First-principles data

When N on O's site next to N on O's site in rhombohedral LaAlO3 (space group R-3c) (charge +4, C1 symmetry, local vibrational mode: the only one, mainly a stretch of N-N) is calculated with RPBE at r2SCAN's lattice (remark: its lab check passed, but had no case like this; the structure may be metastable in r2SCAN), the ν_harm is 2147 cm-1.